hexagonal NaSrP (P-62m) was studied in DFT (r2SCAN), where its powder d equals 11.9 pm/V, its largest d with pump and harmonic polarised alike equals 17.3 pm/V and its Miller ratio equals 0.064 pm/V.
orthorhombic Ba2ZnS3 (Pnma) (for T = 600 K) was studied in r2SCAN+rVV10, where its median free path (heat carriers) equals 16 nm, its median speed (heat carriers) equals 2.2 km/s and its median lifetime (heat carriers) equals 6.2 ps.
Within DFT (r2SCAN), orthorhombic HgZnS2 (Pmn21) (for T = 300 K) is found to have a lattice thermal conductivity within one 100 nm grain (a) of 1.5 W/(m K), a lattice thermal conductivity within one 100 nm grain (b) of 0.58 W/(m K) and a lattice thermal conductivity within one 100 nm grain (c) of 0.85 W/(m K).
Within r2SCAN+rVV10, rhombohedral YInTeSe (R3m) is found to have a mean phonon frequency (Y) of 132 cm-1, a mean phonon frequency (In) of 55 cm-1, a mean phonon frequency (Te) of 94 cm-1 and a mean phonon frequency (Se) of 123 cm-1.
Within DFT (r2SCAN), monoclinic Ca2YVO6 (P21/c) is found to have a static permittivity of 96.3.
Within r2SCAN+rVV10, monoclinic BaGeS2 (P21/c) (for T = 600 K) is found to have a lattice thermal conductivity (a) of 0.66 W/(m K), a lattice thermal conductivity (b) of 0.38 W/(m K) and a lattice thermal conductivity (c) of 0.65 W/(m K).
Electron carriers in triclinic BaAg2SnSe3S (P1) was studied in HSE06 + SOC, where its Seebeck coefficient at 900 K (doping 1e+18 per cm³) equals -490 μV/K, its Seebeck coefficient at 900 K (doping 1e+19 per cm³) equals -300 μV/K, its Seebeck coefficient at 900 K (doping 1e+20 per cm³) equals -144 μV/K and its Seebeck coefficient at 900 K (doping 1e+21 per cm³) equals -77 μV/K.
Electron carriers in tetragonal K2Mg5Sn3 (I4/mmm) was studied in r2SCAN + SOC (remark: The undoped crystal's own electrons and holes change the coefficient by 10 μV/K or more up to 10²⁰ per cm³ at 300 K, up to 10²¹ at 600 K and up to 10²¹ at 900 K, and the second set's often at heavier doping and lower temperature too. Those values, of which some even have their sign reversed, hang on the overlap, and on giving electrons and holes the same relaxation time. r2SCAN can close a real gap. HSE06 gives these bands no gap), where its Seebeck coefficient at 900 K (doping 1e+18 per cm³) equals -46 μV/K, its Seebeck coefficient at 900 K (doping 1e+19 per cm³) equals -47 μV/K, its Seebeck coefficient at 900 K (doping 1e+20 per cm³) equals -54 μV/K and its Seebeck coefficient at 900 K (doping 1e+21 per cm³) equals -86 μV/K.
Within DFT (r2SCAN), monoclinic CaBi2O4 (C2/m) (for T = 300 K) is found to have a frequency below which heat is carried in 100 nm grains (50%) of 64 cm-1 and a frequency below which heat is carried in 100 nm grains (90%) of 258 cm-1.
Within HSE06 + SOC, electrons in Zr2O(AsO4)2 (C2/m) is found to have a Seebeck coefficient at 900 K (doping 1e+18 per cm³) of -848 μV/K, a Seebeck coefficient at 900 K (doping 1e+19 per cm³) of -650 μV/K, a Seebeck coefficient at 900 K (doping 1e+20 per cm³) of -451 μV/K and a Seebeck coefficient at 900 K (doping 1e+21 per cm³) of -253 μV/K.
P-type carriers in monoclinic Zn3Ta2O8 (C2/c) was studied in r2SCAN + SOC (remark: The holes are so heavy that they may hop rather than move in bands, which the calculation assumes), where its Seebeck coefficient at 900 K (doping 1e+18 per cm³) equals 851 μV/K, its Seebeck coefficient at 900 K (doping 1e+19 per cm³) equals 653 μV/K, its Seebeck coefficient at 900 K (doping 1e+20 per cm³) equals 454 μV/K and its Seebeck coefficient at 900 K (doping 1e+21 per cm³) equals 256 μV/K.
Ba2LaAlS5 (Cmc21) (at 600 K) was studied in r2SCAN+rVV10, where its frequency below which heat is carried in 100 nm grains (50%) equals 49 cm-1 and its frequency below which heat is carried in 100 nm grains (90%) equals 145 cm-1.
Within r2SCAN + SOC, holes in Li2SnF6 (P42/mnm) is found to have a Seebeck coefficient at 600 K (doping 1e+18 per cm³) of 747 μV/K, a Seebeck coefficient at 600 K (doping 1e+19 per cm³) of 549 μV/K, a Seebeck coefficient at 600 K (doping 1e+20 per cm³) of 353 μV/K and a Seebeck coefficient at 600 K (doping 1e+21 per cm³) of 171 μV/K.
double perovskite Sr2DyRuO6 was studied in DFT (r2SCAN), where its rms displacement at 298 K (Ru, a) equals 0.053 Å, its rms displacement at 298 K (Ru, b) equals 0.053 Å, its rms displacement at 298 K (Ru, c) equals 0.054 Å, its rms displacement at 298 K (O, a) equals 0.088 Å, its rms displacement at 298 K (O, b) equals 0.091 Å and its rms displacement at 298 K (O, c) equals 0.090 Å.
Electron carriers in orthorhombic MgAuO2 (Cmmm) was studied in HSE06 + SOC, where its Seebeck coefficient at 300 K (doping 1e+18 per cm³) equals -705 μV/K, its Seebeck coefficient at 300 K (doping 1e+19 per cm³) equals -521 μV/K, its Seebeck coefficient at 300 K (doping 1e+20 per cm³) equals -324 μV/K and its Seebeck coefficient at 300 K (doping 1e+21 per cm³) equals -134 μV/K.
Within DFT (r2SCAN), Cu2(PO4)F (C2/c) is found to have a mean phonon frequency (Cu) of 186 cm-1, a mean phonon frequency (P) of 635 cm-1, a mean phonon frequency (O) of 517 cm-1 and a mean phonon frequency (F) of 271 cm-1.